DFT results

Crystal, Space group, System, Method, Result
double perovskite Sr2GdRuO6, -, -, r2SCAN, maximum local magnetic moment 6.82 Bohr magnetons; spontaneous magnetization 0.00 T; energy advantage of parallel spin alignment over the best alternative arrangement -36 meV per magnetic atom
PON9, P21/c, (12-1) surface, r²SCAN+rVV10, surface energy per unit area 0.16 J/m²
Sc3RhC4, C2/m, (100) surface, r2SCAN, surface energy per unit area 1.79 J/m²
half-Heusler YPdBi, F-43m, -, r2SCAN, elastic shear modulus 42 GPa; modulus of elasticity 109 GPa
RbScS2, R-3m, -, r2SCAN, bulk modulus B 52 GPa
AlGeSe3, P-31m, -, rev-vdW-DF2, density 4.72 g/cm3; signed distance to the hull of all other phases (positive above) 11 meV atom⁻¹
Zr3Pd4Sb4, I-42m, -, r2SCAN, V/N 22.9 Å^3/atom
Co8H, P-3m1, -, PBEsol+DMFT at 600 K with a fixed double counting, magnetic-ion contribution to the states at the poorer edge of the DMFT gap (0 if there is no gap or a wide band sets it) 0.00 %; DMFT lasting moment m averaged over the Co sites 0.69 Bohr magnetons
CaVSi2O6, C2/c, -, G0W0 from HSE06, "smallest same-spin direct gap from G0W0 on top of HSE06 4.48 eV; CBM exchange splitting (G0W0, HSE06 starting point) 0.00 eV; bandgap from single-shot GW on top of HSE06 4.47 eV; valence band edge spin splitting (HSE06+G0W0) 0.00 eV"
MnAl5 (13-1), C2/m, -, r2SCAN, work function Φ 4.09 eV
ZnBeGe2N4, I-4, -, r2SCAN, ion-clamped dielectric constant (r²SCAN) 5.29
AgZnInTe3, C222_1, -, r²SCAN+rVV10, bulk modulus B 47 GPa
Ti2Ta3B6, Amm2, -, r2SCAN, bulk modulus B 276 GPa
Co6Sn2B, Fm-3m, -, r2SCAN, density 9.38 g/cm3; signed distance to the hull of all other phases (positive above) 153 meV atom⁻¹; cohesive energy 4.47 eV per atom; N(EF) 0.61 per eV per atom
YNiSn, Pnma, -, "r²SCAN, from the elastic constants", longitudinal sound velocity vl (polycrystalline average) 4.69 km/s; transverse elastic wave velocity vt of the polycrystalline material 2.55 km/s; ΘD (elastic) 310 K
MgZr3O (021), Cmcm, -, r2SCAN, work function Φ 4.04 eV